First-principles data

Formula; Space group; Case; Functional; Calculated Eg^dir [eV]
CaCdAl8O14; C2; [010] axis strained by +1.5%, remaining dimensions unchanged; DFT-HSE06; 5.039
NaMgP; R-3m; using the NaMgAs cell parameters; r²SCAN+rVV10; 1.849